- β-Si3N4(0001) with 6.0 OH/nm² and 6.0 NH/nm², reaction Ru(tmm)(CO)3 → Ru(tmm)(CO)2* + CO (Ru(tmm)(CO)3 = tricarbonyl(trimethylenemethane)ruthenium), 1.50 nm² cell: HSE06-D3(BJ)//r²SCAN+rVV10 (remark: r2SCAN+rVV10 missed its lab check on barriers; the slab has a lower form) activation barrier from the adsorbed state 1.77 eV, TS energy relative to separated reactants 1.14 eV
- Si0.75Ge0.25(001)-2×1 with Cl surface coverage, in-plane lattice constant fixed to that of Si (ε = −1.0%), reaction GeH4(g) + Cl* → H* + GeH3Cl(g) (exchange with a surface group; the two bonds swap partners) at a surface Si atom, 2.36 nm² cell: r²SCAN+rVV10 (remark: not checked against measurements; one random arrangement of the alloy) activation energy from the adsorbed state 1.58 eV, transition state energy with respect to the isolated reactants 1.47 eV, activation energy of the reverse reaction starting from the adsorbed products 1.25 eV, maximum uphill energy along the full pathway through desorption, from any state to any later one 1.58 eV
- dimer-reconstructed Si(100)-(2×1) surface with each dimer atom capped by one H, etch step (*Si)2(*SiH)SiH + HF(g) + H2O(g) → (*Si)2(*SiH)SiF + H2(g) + H2O(g) (HF replacing H, with H2O as the proton's relay), 1.18 nm² cell: HSE06-D3(BJ)//r²SCAN+rVV10 (remark: r2SCAN+rVV10 missed its lab check on barriers) activation energy from the adsorbed state 1.21 eV, TS energy relative to separated reactants 0.55 eV, Ea,rev (from the adsorbed products) 1.78 eV, effective activation energy Ea,eff (largest uphill climb from any state to a later one, desorption included) 1.21 eV
- hydroxylated (101) face of α-cristobalite (SiO2) bearing 4.9 Q³ silanols per nm², etch step (*O)2SiF2 + MeOH(g) → (*O)SiF2(OCH3) + *OH (MeOH breaking the Si-O back bond; once the site has reacted with 1 HF), 1.63 nm² cell: HSE06-D3(BJ)//r²SCAN+rVV10 (remark: r2SCAN+rVV10 missed its lab check on barriers; a higher saddle may lie on the way) activation energy from the adsorbed state 1.33 eV, barrier height relative to the separated reactants 0.54 eV, reverse activation energy 0.57 eV
- clean Si(001)-2×1, with one Ge atom just under the site, reaction Si2H6(g) → Si2H5* + H* (dissociative adsorption) at the two atoms of one dimer (bare Si and bare Si), 2.36 nm² cell: RPBE//r²SCAN+rVV10 (remark: r2SCAN+rVV10 missed its lab check on barriers) activation energy from the adsorbed state 0.16 eV, transition state energy with respect to the isolated reactants 0.30 eV, reverse activation energy 1.91 eV, max(Ej − Ei) over all states i and later states j of the reaction path 0.30 eV
- hydrogen-terminated Ge(111) surface, reaction AsH3(g) + H* → AsH2* + H2(g) (exchange with a surface group; the two bonds swap partners) at a surface Ge atom, 1.25 nm² cell: r²SCAN+rVV10 (remark: not checked against measurements) activation energy from the adsorbed state 1.74 eV, transition state energy with respect to the isolated reactants 1.60 eV, activation energy of the reverse reaction starting from the adsorbed products 2.16 eV, maximum uphill energy along the full pathway through desorption, from any state to any later one 1.74 eV
- clean Ru(0001) surface, reaction Ru(acac)2(CO)2 → Ru(acac)2(CO)* + CO* (Ru(acac)2(CO)2 = bis(acetylacetonato)dicarbonylruthenium), 1.57 nm² cell: optB88-vdW//r²SCAN+rVV10 (remark: r2SCAN+rVV10 missed its lab check on barriers; the adsorbed molecule has a nearly broken bond) activation barrier from the adsorbed state 0.51 eV
- unpassivated clean InP(110) surface, reaction Zn (adatom) + In (top layer) → Zn (top layer) + In (adatom) (an adatom's exchange into the top layer), 1.47 nm² cell: ωB97M-V//r²SCAN+rVV10 (remark: not checked against measurements) ΔE‡ 1.29 eV, reverse activation energy 1.60 eV
- clean Cu(111) surface, reaction SiMe3(NHSiMe3) → SiMe3* + NHSiMe3* (SiMe3(NHSiMe3) = hexamethyldisilazane), 0.88 nm² cell: r²SCAN+rVV10 (remark: this method missed its lab check on barriers; crowded by its periodic images) activation barrier from the adsorbed state 1.54 eV, TS energy relative to separated reactants 0.72 eV
- hydroxylated α-Al2O3(0001), with 15.3 bridging OH per nm², reaction O-H* + O-HfCl3* → (O)2HfCl2* + HCl (later ligand exchange; following O-H* + HfCl4 → O-HfCl3* + HCl; the grafted Hf is bonded to one O and two OH of the surface), 1.37 nm² cell: RPBE//r²SCAN+rVV10 (remark: r2SCAN+rVV10 missed its lab check on barriers; a lower path may exist) ΔE‡ 1.67 eV, ΔE‡_rev (referenced to an intermediate) 0.75 eV, maximum uphill energy along the full pathway through desorption, from any state to any later one 1.67 eV
- amorphous Ta2O5 film surface with an areal OH density of 4.7/nm², reaction C4H9S* → C4H8 + S* + H* at a full inhibitor layer of butanethiol (bound by BuSH + OH* → C4H9S* + H2O; 3.1 per nm²), 1.27 nm² cell: optB88-vdW//r²SCAN+rVV10 (remark: r2SCAN+rVV10 missed its lab check on layers' densities and losses; one patch of a glass that a learned potential made; the slab has a lower form) energy barrier to reaction 1.84 eV, reaction energy to the adsorbed products 1.38 eV, E_rxn, separated final state 2.03 eV, desorption energy of the gaseous by-product 0.65 eV
- clean InN(11-20), reaction Sc (adatom) + In (top layer) → Sc (top layer) + In (adatom) (an adatom's exchange into the top layer), 1.40 nm² cell: HSE06-D3(BJ)//r²SCAN+rVV10 (remark: not checked against measurements; its electronic state is in doubt) transition-state energy relative to an intermediate 0.08 eV, reverse activation energy 3.60 eV, max(Ej − Ei) over all states i and later states j of the reaction path 0.08 eV
- hydrogen-passivated germanium (001) surface with 2×1 periodicity, reaction C (second layer) + Ge (top layer) → C (top layer) + Ge (second layer) (direct exchange between the top two layers; the two bonded atoms swap places directly, with no adatom or vacancy to help), 2.56 nm² cell: HSE06-D3(BJ)//r²SCAN+rVV10 (remark: not checked against measurements; a structure isn't fully relaxed; the path was followed in a higher electronic state) ΔE‡ 2.77 eV, reverse activation energy 3.73 eV, max(Ej − Ei) over all states i and later states j of the reaction path 2.77 eV
- clean TiN(100), reaction Sn(NMe2)4 → Sn(NMe2)3* + NMe2* (dissociative adsorption), 1.16 nm² cell: r²SCAN+rVV10 (remark: this method missed its lab check on barriers; no saddle was found) forward barrier from the beginning of the reaction path 0.00 eV
- clean Si(001)-2×1, strained by +1.5% in its plane, reaction P (second layer) + Si (top layer) → P (top layer) + Si (second layer) (direct exchange between the top two layers; the two bonded atoms swap places directly, with no adatom or vacancy to help), 2.44 nm² cell: rev-vdW-DF2//r²SCAN+rVV10 (remark: not checked against measurements; a bare dimer is flat rather than buckled in some state; a higher saddle may lie on the way; its electronic state is in doubt; on this stretched face a flat dimer may be lower) ΔE‡ 1.36 eV, reverse activation energy 1.92 eV, max(Ej − Ei) over all states i and later states j of the reaction path 1.41 eV
- amorphous HfO2 with 6.7 OH per nm², reaction O-H* + Hf(OtBu)4 → O-Hf(OtBu)3* + tBuOH (Hf(OtBu)4 = tetrakis(tert-butoxo)hafnium) at a full inhibitor layer of ethanol (bound by EtOH + OH* → C2H5O* + H2O; 5.9 per nm²), 1.19 nm² cell: optB88-vdW//r²SCAN+rVV10 (remark: not checked against measurements; a lower path may exist; crowded by its periodic images; from a constrained structure, not a true saddle; one patch of a glass that a learned potential made) activation barrier from the adsorbed state 5.84 eV